First-principles data

Ni3CuAl2 (P4/mmm, tetragonal); GGA-PBEsol; formation energy -0.46 eV per atom
Hf3MoC2Si2 (P3m1, trigonal), Mo_Hf^× defect (site 3 of 3), 32-atom cell, from the pure elements; PET-MAD-S 1.6 (machine-learned potential); formation energy 1.13 eV
UPO4Cl(001) slab (Cmcm, orthorhombic), 7.0 Å film; HSE (remark: doubtful: it includes the strain energy of another functional's geometry); surface energy 0.36 J/m²
Ta4InC3 (P63/mmc, hexagonal), Pb_In defect, 25% Pb; r²SCAN; lattice constant a 3.159 Å; lattice constant c 24.89 Å; mean distance from the doped site to its 12 nearest neighbours 3.129 Å; change in volume per atom 0.582 %
Pt5Zn (P4/mmm, tetragonal), Ni_Pt defect (site 2 of 3), 1 in 20; r²SCAN; density of states within about 0.4 eV of the Fermi level 1.039 states/eV per atom
L12 Pt3Ag (Pm-3m, cubic), Re_Ag defect, 1 in 8; r²SCAN+SOC; substitution energy -0.67 eV
SrAuAs (P-6m2, hexagonal); N12-SX; calculated band gap 0.00 eV
ordered Mg0.25Cd0.25Zn0.5Te(11-20) slab (P3m1, trigonal), 8.8 Å film; GGA-PBEsol; calculated smallest direct gap 2.059 eV
Bi4Sb2Se3Te6 (P3m1, trigonal), P_Se defect (site 3 of 3), 1 in 9; r²SCAN+D3(BJ); lattice constant a 4.256 Å; lattice constant c 30.36 Å; mean distance from the doped site to its 6 nearest neighbours 2.959 Å; change in volume per atom -1.558 %
MgZr3C2 (P63/mmc, hexagonal), C_i^× defect, 36-atom cell; HSE; density of states within about 0.4 eV of the Fermi level 0.376 states/eV per atom
BaPdO3(11-20) slab (P63mc, hexagonal), 11.3 Å film; mBEEF (remark: doubtful: it includes the strain energy of another functional's geometry); surface energy 0.66 J/m²
LaTa2Fe3(101) slab (P4/mmm, tetragonal), 11.6 Å film; r²SCAN; work function 3.55 eV